{"compound": "8-formula-unit perovskite SrHfO3 cell containing 2 K substituted for Sr and 1 vacant O site", "system": "most stable of the arrangements considered, mechanically free, symmetry Pm, pseudocubic a, b, c from shortest to longest", "method": "r2SCAN+rVV10", "remark": "not checked against measurements; includes local shifts around the defects", "average a-axis polar displacement of hafnium atoms [Å]": 0.010, "average Hf polar off-centering along b [Å]": 0.006, "average polar displacement of Hf along c [Å]": 0.000, "ionic contribution to the polarization based on formal charges [μC/cm2]": 2.3}